DFT results

crystal & space group & functional & remark & ε$_{s}$ \\
\hline
Ba4Mg2Sb3As & Cm & DFT (PBEsol) & doubtful & 17 \\